Simulation summary

Task: estimate the r2SCAN result for Zr6Nb2O17 [C2].
Answer: band gap pressure coefficient 2.5 meV/GPa, theoretical bandgap volume deformation potential α_V -0.45 eV and B 185 GPa